First-principles data

With LC-ωPBE-D3(BJ)/SMD//B3LYP-D4, we obtain for the breaking of the Si-N bond of the SiN_x model cluster Si(NHSiH3)(NH2)2-NHSiH3 by the HF/H3O⁺ pair in water (associative route in 1 M pre-associated etchant with 3 extra explicit solvent waters) (remark: this method missed its lab check; in ωB97M-V/SMD it lies below a neighboring minimum, so is no barrier from that side) a ΔG‡ for H transfer via TS3 measured from the separated reactants at 25 °C of -69.4 kJ mol⁻¹. Calculations on H2F3⁻-induced splitting of SiF3-OSiH3 (SiO2 model cluster) at its Si–O bond under aqueous conditions (3 extra explicit H2O, [etchant] = 1 M, associative pathway) with r2SCAN-D4/SMD//B3LYP-D4 (remark: this method missed its lab check; in ωB97M-V/SMD it lies below a neighboring minimum, so is no barrier from that side) yield a ΔG‡ for H transfer via TS3 measured from the separated reactants at 25 °C of -48.1 kJ mol⁻¹.